Computed values

Task: estimate the r2SCAN+rVV10 result for Tl3SiTe3 (P-1, No. 2).
Answer: density ρ 7.29 g/cm³, energy above the convex hull of competing phases -28 meV atom⁻¹ and cohesive energy 3.08 eV/atom
When Tl3SiTe3 (P-1) is measured, the density is 7.37 g/cm³ (triclinic, X-ray density from lattice parameters).

Task: estimate the r2SCAN result for hafnium zirconium titanium antimonide (HfZrTi2Sb2) (I4mm, No. 107).
Answer: density ρ 8.25 g/cm³, energy above the convex hull of competing phases 4 meV atom⁻¹, cohesive energy 5.07 eV/atom and total density of states (TDOS) at EF 0.50 per eV per atom

Q: What does HSE06 give for ruthenium iridium telluride (RuIr2Te6) (C2/m, No. 12)?
A: The density ρ is 9.52 g/cm³ and the energy above the convex hull of competing phases is 185 meV atom⁻¹.

Task: estimate the r2SCAN result for scandium indium telluride (ScInTe2) (R-3m, No. 166).
Answer: density ρ 5.59 g/cm³, energy above the convex hull of competing phases 25 meV atom⁻¹, cohesive energy 3.74 eV/atom and total density of states (TDOS) at EF 0.10 per eV per atom

Q: What does r2SCAN+rVV10 give for niobium telluride (NbTe3) (P21/m, No. 11)?
A: The density ρ is 7.22 g/cm³, the energy above the convex hull of competing phases is 57 meV atom⁻¹, the cohesive energy is 3.96 eV/atom and the total density of states (TDOS) at EF is 0.35 per eV per atom.

Task: estimate the r2SCAN result for YCoGa3Ge (I4mm).
Answer: density ρ 6.90 g/cm³, energy above the convex hull of competing phases 15 meV atom⁻¹, cohesive energy 4.02 eV/atom and total density of states (TDOS) at EF 0.25 per eV per atom

Q: What does r2SCAN give for SrCaPb2O6 (Pmc21)?
A: The density ρ is 7.45 g/cm³, the energy above the convex hull of competing phases is 16 meV atom⁻¹ and the cohesive energy is 4.59 eV/atom.

Q: What does r2SCAN give for BaAg2 intermetallic (Imma, No. 74)?
A: The density ρ is 6.87 g/cm³, the energy above the convex hull of competing phases is 8 meV atom⁻¹, the cohesive energy is 2.87 eV/atom and the total density of states (TDOS) at EF is 0.32 per eV per atom.